DFT results

| compound | symmetry | case | method | remark | result |
|---|---|---|---|---|---|
| In₃GaP₄ | P-43m | under uniaxial strain of -3.6% in the [110] direction, other dimensions fixed | DFT-PBEsol | without LO-TO splitting | maximum zone-center phonon frequency (no LO-TO splitting) 347 cm^-1 |
| Zr₂AgNi | P4/mmm | - | DFT-PBEsol | - | formation energy from the elements -0.20 eV per atom |